Simulation summary

crystal & symmetry & functional & result \\
\hline
Sc$_{2}$MnSe$_{4}$ & C2/m & DFT-r2SCAN & Sc NQCC (absolute value) 1.47 MHz; highest NQR transition frequency for Sc 0.291 MHz \\
Al$_{2}$Ir$_{2}$NiTi$_{2}$Mg & P-4m2 & DFT-r2SCAN & Ti NQCC (absolute value) 8.06 MHz; highest NQR transition frequency for Ti 1.64 MHz; V$_{zz}$(Ni) -1.13 ×10²¹ V/m²; quadrupole asymmetry parameter for nickel 0.05; Ni NQCC (absolute value) 4.43 MHz; highest NQR transition frequency for Ni 2.22 MHz \\
TaZnO$_{3}$F & P-1 & DFT-r2SCAN & Ta NQCC (absolute value) 938 MHz; highest NQR transition frequency for Ta 197 MHz; V$_{zz}$(F) 6.84 ×10²¹ V/m²; quadrupole asymmetry parameter for fluorine 0.68 \\
lithium tetrabromogallate & P2$_{1}$/c & r²SCAN+rVV10 & Ga NQCC (absolute value) 9.95 MHz; highest NQR transition frequency for Ga 5.70 MHz \\
V$_{2}$ZnO$_{4}$ & I4$_{1}$/a & r²SCAN+U & V NQCC (absolute value) 9.02 MHz; highest NQR transition frequency for V 1.92 MHz; V$_{zz}$(O) 2.27 ×10²¹ V/m²; quadrupole asymmetry parameter for oxygen 0.61; O NQCC (absolute value) 1.40 MHz; highest NQR transition frequency for O 0.396 MHz \\
LaPd4In8 & I4/mmm & DFT-r2SCAN & Pd NQCC (absolute value) 69.2 MHz; highest NQR transition frequency for Pd 20.7 MHz \\
RuSr$_{2}$BaO$_{5}$ & Immm & DFT-r2SCAN & Sr NQCC (absolute value) 46.6 MHz; highest NQR transition frequency for Sr 7.67 MHz; V$_{zz}$(Ru) -9.89 ×10²¹ V/m²; quadrupole asymmetry parameter for ruthenium 0.39; Ru NQCC (absolute value) 110 MHz; highest NQR transition frequency for Ru 32.1 MHz \\
GeSF$_{2}$ & Pnna & r²SCAN+rVV10 & S NQCC (absolute value) 35.2 MHz; highest NQR transition frequency for S 18.0 MHz; V$_{zz}$(F) 16.7 ×10²¹ V/m²; quadrupole asymmetry parameter for fluorine 0.08 \\
ZnNi2AsO6 & P1 & r²SCAN+U & As NQCC (absolute value) 26.5 MHz; highest NQR transition frequency for As 13.6 MHz \\
SnInBiBr$_{6}$ & P-31c & r²SCAN+rVV10 & Br NQCC (absolute value) 147 MHz; highest NQR transition frequency for Br 79.8 MHz \\
Al$_{2}$PdZr & Pnma & DFT-r2SCAN & Pd NQCC (absolute value) 35.5 MHz; highest NQR transition frequency for Pd 10.5 MHz \\
C15H11NO2S & P-1 & r²SCAN+rVV10 & S NQCC (absolute value) 57.4 MHz; highest NQR transition frequency for S 31.6 MHz \\
BaSrNi4Si2 & P-6m2 & DFT-r2SCAN & Sr NQCC (absolute value) 75.1 MHz; highest NQR transition frequency for Sr 12.5 MHz; V$_{zz}$(Si) 5.20 ×10²¹ V/m²; quadrupole asymmetry parameter for silicon 0.00 \\
CuPtTi$_{2}$ & I4/mmm & DFT-r2SCAN & Cu NQCC (absolute value) 5.81 MHz; highest NQR transition frequency for Cu 2.90 MHz \\
C$_{7}$H$_{6}$ClNS & P-1 & r²SCAN+rVV10 & S NQCC (absolute value) 31.5 MHz; highest NQR transition frequency for S 17.7 MHz; V$_{zz}$(Cl) 34.7 ×10²¹ V/m²; quadrupole asymmetry parameter for chlorine 0.11; Cl NQCC (absolute value) 68.5 MHz; highest NQR transition frequency for Cl 34.3 MHz \\
SnMgSrCl$_{6}$ & P4$_{2}$nm & r²SCAN+rVV10 & Mg NQCC (absolute value) 1.41 MHz; highest NQR transition frequency for Mg 0.397 MHz; V$_{zz}$(Sn) -1.71 ×10²¹ V/m²; quadrupole asymmetry parameter for tin 0.66 \\
Ga$_{2}$Zn$_{2}$Mg$_{2}$Ca & R-3m & DFT-r2SCAN & Mg NQCC (absolute value) 0.382 MHz; highest NQR transition frequency for Mg 0.115 MHz; V$_{zz}$(Zn) 8.05 ×10²¹ V/m²; quadrupole asymmetry parameter for zinc 0.00; Zn NQCC (absolute value) 23.7 MHz; highest NQR transition frequency for Zn 7.12 MHz \\
Rb2NaUBr6 & P21/c & r²SCAN+U & Na NQCC (absolute value) 0.340 MHz; highest NQR transition frequency for Na 0.190 MHz \\
AuPdZr$_{2}$ & P4/mmm & DFT-r2SCAN & Pd NQCC (absolute value) 21.8 MHz; highest NQR transition frequency for Pd 6.53 MHz \\
AlNa$_{6}$F$_{12}$ & R-3 & DFT-r2SCAN & Al NQCC (absolute value) 1.78 MHz; highest NQR transition frequency for Al 0.535 MHz \\
Sn$_{6}$Nb$_{6}$Zr & P6/mmm & DFT-r2SCAN & Nb NQCC (absolute value) 95.5 MHz; highest NQR transition frequency for Nb 15.0 MHz \\
AlCaSr & Pnma & DFT-r2SCAN & Ca NQCC (absolute value) 1.58 MHz; highest NQR transition frequency for Ca 0.332 MHz; V$_{zz}$(Al) 2.09 ×10²¹ V/m²; quadrupole asymmetry parameter for aluminum 0.28; Al NQCC (absolute value) 7.42 MHz; highest NQR transition frequency for Al 2.19 MHz \\
melilite-type barium magnesium disilicate & - & DFT-r2SCAN & Mg NQCC (absolute value) 10.1 MHz; highest NQR transition frequency for Mg 3.03 MHz; V$_{zz}$(Si) 3.43 ×10²¹ V/m²; quadrupole asymmetry parameter for silicon 0.61 \\
Ti8MoAl2 & C2/m & DFT-r2SCAN & Al NQCC (absolute value) 2.08 MHz; highest NQR transition frequency for Al 0.623 MHz \\